DFT results

NbV2In(110) surface (space group Fm-3m)
functional: DFT (PBEsol)
surface energy: 2.2 J/m^2

HfW4C5 (space group P6_3/mmc)
functional: r2SCAN meta-GGA
density: 15.04 g/cm^3
ΔE vs. competing phases: 74 meV per atom
atomization energy per atom: 7.92 eV/atom
Fermi-level density of states: 0.11 per eV per atom